Calculated properties

Formula & Symmetry & Functional & Remark & Calculated band gap with spin-orbit coupling [eV] & measured \\
\hline
Ir$_{6}$Zn$_{5}$Sn & Immm, orthorhombic & r2SCAN & - & 0.00 & - \\
Y$_{2}$Pd$_{3}$AuSi$_{4}$ & P$\bar{4}$m2, tetragonal & r2SCAN & - & 0.00 & - \\
Zr$_{6}$CBi & R$\bar{3}$, rhombohedral & r2SCAN & - & 0.00 & - \\
Y6Bi2TeSe3 & C2/m & HSE06 & - & 0.00 & - \\
Y$_{3}$Ir$_{2}$Zn$_{9}$ & Immm, orthorhombic & r2SCAN & - & 0.00 & - \\
SrCm$_{2}$F$_{8}$ & C2/m, monoclinic & r2SCAN & - & 3.90 & - \\
Au$_{13}$In$_{2}$ & P$\bar{1}$, triclinic & r2SCAN & - & 0.00 & - \\
TbRhSb & Pnma & r2SCAN & 4f levels left out & 0.00 & - \\
Sc$_{4}$IrPd$_{2}$Ag & R$\bar{3}$m, rhombohedral & r2SCAN & - & 0.00 & - \\
Y$_{3}$ZnGa$_{3}$Sn$_{2}$ & P$\bar{6}$2m, hexagonal & r2SCAN & - & 0.00 & - \\
V$_{2}$RuIr$_{5}$ & Amm2, orthorhombic & r2SCAN & - & 0.00 & - \\
NbAuZn & P4/nmm, tetragonal & r2SCAN & - & 0.00 & - \\
Sc$_{2}$IrSi$_{2}$ & C2/m, monoclinic & r2SCAN & - & 0.00 & - \\
MgMnSn & P4/nmm, tetragonal & r2SCAN & - & 0.00 & - \\
La$_{4}$Bi$_{2}$SbAs & P2/m, monoclinic & HSE06 & - & 0.00 & - \\
MgNiPt2 & P4/mmm & r2SCAN & - & 0.00 & - \\
Y$_{4}$PtTe$_{2}$S & P2/m, monoclinic & HSE06 & - & 0.00 & - \\
AcPdP & P$\bar{6}$m2, hexagonal & HSE06 & - & 0.00 & - \\
Y$_{7}$IrS$_{5}$ & Cmc2$_{1}$, orthorhombic & r2SCAN & - & 0.00 & - \\
TiPt6Sn & P4/mmm & r2SCAN & - & 0.00 & - \\
SrLa$_{6}$Te$_{8}$ & Fm$\bar{3}$m, cubic & HSE06 & - & 0.00 & - \\
Ta5VSb2 & P-4m2 & r2SCAN & - & 0.00 & - \\
La$_{10}$Ge$_{3}$Bi$_{3}$ & P$\bar{6}$2m, hexagonal & r2SCAN & - & 0.00 & - \\
In4SnTe3 & I4/mcm & HSE06 & - & 0.00 & - \\
Ba3GaSb & C2/m & r²SCAN+rVV10 & - & 0.00 & - \\
Hf$_{2}$Rh$_{5}$As & Pbam, orthorhombic & r2SCAN & - & 0.00 & - \\
CoRhIr & Imm2, orthorhombic & r2SCAN & - & 0.00 & - \\
CoMn2Te4 & C2/m & r2SCAN & - & 0.00 & - \\
MgPtZn & Imma, orthorhombic & r2SCAN & - & 0.00 & - \\
BaIrO$_{3}$ & P6$_{3}$mc, hexagonal & HSE06 & - & 0.00 & BaIrO3 (9R, C2/m): optical gap = 0.15 eV (single crystal, approximate, gap opening below the 180 K magnetic transition) \\
SrZr2Pt2 & I4/mmm & r2SCAN & - & 0.00 & - \\
CaIn4SnS8 & R3m & HSE06 & - & 0.00 & - \\